At the PBEsol level, SnSiO4 (P4122) shows a volume of 22 Å³ per atom. At the PBEsol level, Cs4Au2SbP (Amm2) (remark: without LO-TO splitting) shows a highest zone-center phonon of 307 cm⁻¹.